{"compound": "a free-standing (010) film of 6 cation layers cut from polar orthorhombic (Pca21) Hf0.5Zr0.5O2", "system": "polar axis c, Hf and Zr in alternate planes, with 3 H2O taken up on each face per 27 Å² cell", "method": "HSE06 on r²SCAN+rVV10 geometries", "remark": "not checked against measurements; some molecules are loosely bound and turn easily; sensitive to the arrangement of H", "absolute vacuum-level difference between the two surfaces [eV]": 0.06}
{"compound": "free-standing α-PbO2-type (Pbcn) GeO2(100) slab with 6 cation layers", "system": "indexed with a = 4.3 Å, b = 5.3 Å, c = 4.8 Å, coverage of 1 HF per 25 Å² on each surface", "method": "r²SCAN+rVV10", "remark": "not checked against measurements; sensitive to the arrangement of H", "absolute vacuum-level difference between the two surfaces [eV]": 0.00, "ionisation energy change ΔIE from the bare film (bulk band-edge reference, two-face average) [eV]": -0.17}
{"compound": "a free-standing (010) film of 6 cation layers cut from brookite (Pbca) TiO2", "system": "indexed on a 9.2 × 5.4 × 5.1 Å cell, with 2 HF taken up on each face per 47 Å² cell", "method": "PBEsol on r²SCAN+rVV10 geometries", "remark": "not checked against measurements; sensitive to the arrangement of H", "absolute vacuum-level difference between the two surfaces [eV]": 0.38}
{"compound": "slab model of the orthorhombic Pca21 HfO2 (010) surface (free-standing, 3 cation layers)", "system": "polar axis along c, clean surfaces", "method": "HSE06 on r²SCAN+rVV10 geometries", "remark": "not checked against measurements; it may have no barrier to the lower form; only metastable", "absolute vacuum-level difference between the two surfaces [eV]": 0.24}